DFT results

Q: What does DFT-r2SCAN give for an O atom (bonded to 2 In and 1 Ga; 3.51 Å from the defect) at interstitial H (charge +1; as a hydroxyl; nearest metals Zn at 2.3 Å, In at 2.4 Å, Ga at 2.5 Å, Zn at 2.7 Å and In at 3.0 Å) in amorphous In-Ga-Zn oxide (In:Ga:Zn = 4:2:3) (remark: such values missed their lab check; a learned potential made the glass; includes a lasting rearrangement of the glass)?
A: The oxygen-17 quadrupolar coupling C_Q is 4.56 MHz and the asymmetry parameter of the nuclear quadrupole interaction is 0.85.

Q: What does r2SCAN with semicore states give for an O atom (bonded to 4 In at 2.17 to 2.23 Å) in a-InZnO (In:Zn = 2:1) (no defects, quench #1) (remark: such values missed their lab check; a learned potential made the glass)?
A: The oxygen-17 quadrupolar coupling C_Q is -1.90 MHz.

Q: What does HSE06 on r2SCAN geometries give for an O atom (bonded to 1 In and 2 Zn; 2.64 Å from the defect) at an O vacancy holding two H (charge +2; as one H on metal and a hydroxyl; the missing O was bonded to 2 Ga and 1 Zn; nearest metals Ga at 1.8 Å, Zn at 2.0 Å, Ga at 2.7 Å, Zn at 3.1 Å and Zn at 3.6 Å) in low-density non-crystalline InGaZnO4 (mass density 5.24 g/cm³) (remark: such values missed their lab check; a learned potential made the glass)?
A: The oxygen-17 quadrupolar coupling C_Q is 4.20 MHz.

Q: What does LAK on r2SCAN geometries give for an O atom (bonded to 3 Ga; 2.67 Å from the defect) at an O vacancy (charge +2; the missing O was bonded to 1 Ga and 2 Zn; nearest metals Ga at 2.3 Å, Zn at 2.9 Å, Ga at 2.9 Å, Zn at 2.9 Å and Ga at 3.3 Å) in a-GaZnO (Ga:Zn = 5:1) (remark: such values missed their lab check; a learned potential made the glass)?
A: The oxygen-17 quadrupolar coupling C_Q is 6.60 MHz.

Q: What does LAK on r2SCAN geometries give for an O atom (bonded to 4 In; 3.94 Å from the defect) at an O vacancy (charge +2; the missing O was bonded to 3 In and 1 Zn; nearest metals In at 2.4 Å, Zn at 2.5 Å, In at 2.6 Å, In at 2.6 Å and In at 3.4 Å) in amorphous oxide with a metal composition of In:Ga:Zn = 2:1:1 (remark: such values missed their lab check; a learned potential made the glass)?
A: The oxygen-17 quadrupolar coupling C_Q is 2.05 MHz.

Task: estimate the HSE06 on r2SCAN geometries result for an O atom (bonded to 3 In and 1 Ga; 3.72 Å from the defect) at interstitial H (charge -1; as a hydroxyl; nearest metals Ga at 2.6 Å, In at 2.6 Å, In at 2.6 Å, In at 2.7 Å and In at 3.2 Å) in a-InGaO (In:Ga = 1:1) (remark: such values missed their lab check; a learned potential made the glass; it may ionize in a larger cell; metals trap two of the electrons, and in HSE06 such forms are almost never as stable as charge +1).
Answer: oxygen-17 quadrupolar coupling C_Q 2.45 MHz

Q: What does HSE06 on r2SCAN geometries give for an O atom (bonded to 4 Zn; to 1 In and 3 Zn without the defect; 3.79 Å from the defect) at an O vacancy (charge 0; the missing O was bonded to 3 In and 2 Zn; nearest metals In at 1.5 Å, Zn at 2.2 Å, Zn at 2.3 Å, In at 2.6 Å and In at 2.6 Å) in amorphous In-Zn oxide (In:Zn = 1:5) (remark: such values missed their lab check; a learned potential made the glass)?
A: The oxygen-17 quadrupolar coupling C_Q is 1.84 MHz.

Task: estimate the LAK on r2SCAN geometries result for an O atom (bonded to 1 In, 1 Ga and 2 Zn; 3.00 Å from the defect) at an O vacancy (charge 0; the missing O was bonded to 2 In, 1 Ga and 1 Zn; nearest metals Ga at 1.7 Å, In at 2.1 Å, In at 2.4 Å, Zn at 2.7 Å and Zn at 2.9 Å) in amorphous oxide with a metal composition of In:Ga:Zn = 2:1:3 (remark: such values missed their lab check; a learned potential made the glass; it may ionize in a larger cell).
Answer: oxygen-17 quadrupolar coupling C_Q -1.61 MHz

Task: estimate the HSE06 on r2SCAN geometries result for an O atom (bonded to 4 Ga; 2.31 Å from the defect) at interstitial H (charge -1; as H on metal; nearest metals Ga at 1.7 Å, Ga at 1.8 Å, Ga at 2.3 Å, Ga at 2.8 Å and In at 3.3 Å) in a-InGaO (In:Ga = 1:5) (remark: such values missed their lab check; a learned potential made the glass; usually not the lowest form at this charge).
Answer: oxygen-17 quadrupolar coupling C_Q -3.20 MHz

Task: estimate the DFT-r2SCAN result for an O atom (bonded to 2 In and 2 Zn; 3.89 Å from the defect) at interstitial H (charge +1; as a hydroxyl; nearest metals In at 2.5 Å, In at 2.7 Å, In at 2.7 Å, Zn at 2.8 Å and Zn at 2.9 Å) in a-InZnO (In:Zn = 1:1) (remark: such values missed their lab check; a learned potential made the glass; includes a lasting rearrangement of the glass).
Answer: oxygen-17 quadrupolar coupling C_Q 0.93 MHz and asymmetry parameter of the nuclear quadrupole interaction 0.79

Task: estimate the HSE06 on r2SCAN geometries result for an O atom (bonded to 1 Ga and 3 Zn; to 1 Ga and 2 Zn without the defect; 3.31 Å from the defect) at an O vacancy holding two H (charge 0; as two H on metals; the missing O was bonded to 2 Ga and 1 Zn; nearest metals Ga at 1.8 Å, Zn at 2.0 Å, Zn at 2.5 Å, Zn at 2.6 Å and Zn at 3.5 Å) in amorphous Ga-Zn oxide (Ga:Zn = 1:2) (remark: such values missed their lab check; a learned potential made the glass; includes a lasting rearrangement of the glass).
Answer: oxygen-17 quadrupolar coupling C_Q 4.38 MHz

Q: What does DFT-r2SCAN give for an O atom (bonded to 1 In and 2 Ga; to 2 In and 2 Ga without the defect; 3.65 Å from the defect) at interstitial H (charge -1; as a hydroxyl; nearest metals In at 2.6 Å, In at 2.6 Å, In at 2.7 Å, Ga at 2.8 Å and Ga at 2.9 Å) in a-InGaO (In:Ga = 3:1) (remark: such values missed their lab check; a learned potential made the glass; it may ionize in a larger cell; metals trap two of the electrons, and in HSE06 such forms are almost never as stable as charge +1)?
A: The oxygen-17 quadrupolar coupling C_Q is 3.53 MHz and the asymmetry parameter of the nuclear quadrupole interaction is 0.14.

Task: estimate the HSE06 on r2SCAN geometries result for an O atom (bonded to 3 In and 1 Zn; 2.86 Å from the defect) at interstitial H (charge -1; as H on metal; nearest metals Zn at 1.6 Å, In at 1.9 Å, Ga at 2.8 Å, In at 2.9 Å and In at 2.9 Å) in amorphous In-Ga-Zn oxide (In:Ga:Zn = 1:2:1) (remark: such values missed their lab check; a learned potential made the glass; usually not the lowest form at this charge).
Answer: oxygen-17 quadrupolar coupling C_Q -3.13 MHz

Task: estimate the LAK on r2SCAN geometries result for an O atom (bonded to 3 In; 2.78 Å from the defect) at an O vacancy (charge 0; the missing O was bonded to 2 In and 1 Ga; nearest metals In at 1.7 Å, In at 1.9 Å, Ga at 2.3 Å, In at 3.3 Å and In at 3.7 Å) in amorphous In-Ga-Zn oxide (In:Ga:Zn = 3:1:2) (remark: such values missed their lab check; a learned potential made the glass; it may ionize in a larger cell).
Answer: oxygen-17 quadrupolar coupling C_Q 4.36 MHz

Task: estimate the LAK on r2SCAN geometries result for an O atom (bonded to 2 In and 1 Ga; to 2 In, 1 Ga and 1 Zn without the defect; 2.97 Å from the defect) at interstitial H (charge -1; as H on metal; nearest metals Ga at 1.7 Å, In at 1.9 Å, In at 3.0 Å, Ga at 3.0 Å and In at 3.2 Å) in amorphous oxide with a metal composition of In:Ga:Zn = 2:1:2 (remark: such values missed their lab check; a learned potential made the glass; usually not the lowest form at this charge).
Answer: oxygen-17 quadrupolar coupling C_Q 2.32 MHz

Q: What does DFT-r2SCAN give for an O atom (bonded to 1 In and 2 Ga; 3.12 Å from the defect) at interstitial H (charge -1; as H on metal; nearest metals In at 1.8 Å, Zn at 2.1 Å, In at 2.6 Å, Zn at 2.8 Å and In at 3.0 Å) in amorphous In-Ga-Zn oxide (In:Ga:Zn = 4:1:1) (remark: such values missed their lab check; a learned potential made the glass; usually not the lowest form at this charge)?
A: The oxygen-17 quadrupolar coupling C_Q is 5.01 MHz and the asymmetry parameter of the nuclear quadrupole interaction is 0.42.